DFT results

ordered Ba0.5Sr0.5Al2 in F-43m, no. 216, neutral antisite Sr on the Ba sublattice (Sr_Ba), 24-atom host supercell, chemical potentials taken from the elemental phases / LDA (remark: doubtful: it includes the strain energy of another functional's geometry) / formation enthalpy -0.1 eV
Hf2N2Se in P63/mmc, (11-20) surface, 5.4 Å film / PET-OMat-S (machine-learned potential) / specific surface energy 1.2 J m⁻²
SrHF in P4/nmm, (101) surface, 13.3 Å film / HSE06 / calculated band gap 4.2 eV
orthorhombic ruthenium diboride, Sn incorporated on the Ru sublattice (Sn_Ru), 1/8 substitution / TM / density of states within about 0.4 eV of the Fermi energy 0.318 states/eV per atom